Crystal & Space group & System & Method & Remark & Result & experimental value \\
\hline
Sn8Se7S & P1 & - & PET-OMAD-S (machine-learned potential) & doubtful: it includes the strain energy of another functional's geometry & E$_{form}$ -0.44 eV atom⁻¹ & - \\
GdBiS$_{3}$ & Cm & - & PBEsol & - & net magnetic moment μ 1.40 μB/atom & - \\
Sc$_{5}$AsTe$_{5}$ & C2/m & - & PBEsol & - & mean density of states in a window of roughly ±0.4 eV centred on E$_{F}$ 0.387 states/eV per atom; G$_{H}$ 39.11 GPa; Young's modulus E in the Hill approximation 96.25 GPa; Hill-averaged Poisson ratio 0.231; longitudinal wave velocity of the polycrystalline aggregate 4.457 km s⁻¹; shear sound speed (polycrystalline) 2.637 km s⁻¹ & - \\
SrPt$_{2}$Zn$_{3}$ & P6/mmm & neutral O interstitial, 36-atom supercell & BEEF-vdW & - & mean density of states in a window of roughly ±0.4 eV centred on E$_{F}$ 0.332 states/eV per atom & - \\
Cs$_{7}$KCd$_{4}$Pb$_{4}$ & P1 & dopants far apart & PET-MAD-S 1.6 (machine-learned potential) & - & pair binding energy (negative = bound) -0.011 eV & - \\
Ir$_{8}$Ni(100) & I4/mmm & d$_{slab}$ = 8.1 Å & LDA & - & mean density of states in a window of roughly ±0.2 eV centred on E$_{F}$ 1.250 states/eV per atom & - \\
Sr$_{2}$Cu & - & film with its surfaces parallel to the (110) planes, t ≈ 8 Å, outermost Cu atoms replaced with Pd & EV93 & - & mean density of states in a window of roughly ±0.2 eV centred on E$_{F}$ 0.615 states/eV per atom & - \\
NiCu$_{2}$AgAl & Pm & - & r2SCAN & - & density ρ 8.061 g/cc; mean distance to the closest neighbouring atom 2.552 angstrom; cell parameter a 4.613 angstrom; lattice constant b 2.721 angstrom; length of lattice vector c 10.61 angstrom; conventional unit cell angle β 97.20 degrees & - \\
Cu$_{7}$Si & Fm$\bar{3}$m & Ge-for-Si substitution, 1 in every 4 substituted & PBEsol & - & mean density of states in a window of roughly ±0.4 eV centred on E$_{F}$ 0.287 states/eV per atom & - \\
Pb$_{3}$Sn$_{2}$SeTe$_{4}$ & I4/mmm & - & r2SCAN+rVV10 & - & computed lowest direct bandgap 0.187 eV & - \\
Sc$_{6}$IrTe$_{2}$ & P31m & Cl-for-Te substitution, 1 in every 12 substituted & HSE06 & - & ΔE$_{sub}$ 0.47 eV & - \\
Cs$_{2}$SrSn$_{2}$S$_{4}$ & C2/m & Tl-for-Sn substitution, 1 in every 6 substituted & r2SCAN+SOC & - & computed largest energy gap near the Fermi level 1.240 eV; computed occupied-unoccupied gap 0.000 eV & - \\
Ba$_{2}$Pt$_{3}$Zn$_{6}$(10$\bar{1}$0) & P$\bar{6}$2m & d$_{slab}$ = 13.5 Å & r2SCAN+SOC & - & mean density of states in a window of roughly ±0.2 eV centred on E$_{F}$ 0.410 states/eV per atom & - \\
LaYNi$_{4}$Sn$_{2}$(11$\bar{2}$0) & P$\bar{6}$m2 & d$_{slab}$ = 10.9 Å & PBEsol & - & surface energy γ 1.42 J m-2 & - \\
GaAl5N4P2 & Cm & - & LDA & - & computed largest energy gap near the Fermi level 0.261 eV; computed occupied-unoccupied gap 0.261 eV & - \\
PtBiSe & P2$_{1}$3 & - & HISS & - & computed VBM–CBM gap 0.00 eV & PtBiSe (pyrite type): band gap = 0 eV (a metal, no gap) \\
InAl$_{2}$B$_{2}$As$_{5}$(11$\bar{2}$0) & R3m & d$_{slab}$ = 3.8 Å & PBEsol & - & computed lowest direct bandgap 1.361 eV & - \\
CsCl-type TiRu & - & Hf-for-Ru substitution, 1 in every 16 substituted & PBEsol & - & ΔE$_{sub}$ 2.64 eV & - \\
Ga$_{4}$PAs$_{3}$ & P$\bar{4}$m2 & neutral missing P atom, 32-atom supercell & LDA & doubtful & total magnetic moment per cell 0.268 μ_B; highest spin moment of any atom 0.058 μ_B & - \\
InAsS3Se & P1 & - & PBEsol & - & V/N 25.7 Å3/atom & - \\
V$_{5}$Si(010) & Cmmm & d$_{slab}$ = 6.1 Å & HSE06 & doubtful: it includes the strain energy of another functional's geometry & surface energy γ 3.31 J m-2 & - \\
GeBrAt & P3m1 & Te-for-At substitution, 1 in every 9 substituted & HSE06 & doubtful: it includes the strain energy of another functional's geometry & ΔE$_{sub}$ 1.70 eV & - \\
LaTaSi$_{3}$ & P6$_{3}$/mmc & - & PBEsol & - & c$_{33}$ 230.6 GPa; c$_{44}$ 85.81 GPa; Hill-averaged Poisson ratio 0.228; longitudinal wave velocity of the polycrystalline aggregate 5.856 km s⁻¹; shear sound speed (polycrystalline) 3.478 km s⁻¹; elastic-constant Debye temperature T$_{D}$ 430.5 K & - \\
Mg$_{5}$Pt$_{4}$Zn$_{4}$ & P$\bar{1}$ & neutral missing Pt atom, 26-atom simulation cell, with respect to the elemental phases & PET-MAD-S 1.6 (machine-learned potential) & - & ΔE$_{f}$ 2.01 eV & - \\